DFT results

r²SCAN gives triclinic calcium arsenate fluoride apatite a maximum polar-mode LO frequency ω_LO of 903 cm^-1.

r²SCAN predicts that Mg4NF5 (space group C2/m) has a maximum polar-mode LO frequency ω_LO of 707 cm^-1.